Ag$_2$Cu$_5$ [I4/mmm] by DFT (PBEsol) → lattice parameter a 2.755 Å, c-axis lattice parameter 23.76 Å, mass density 9.823 g cm⁻³, mean nearest-neighbour (NN) spacing 2.527 Å
Al$_4$As$_3$N [Amm2], +1% (001) biaxial strain by DFT (r2SCAN) → atomic volume 19.3 A^3/atom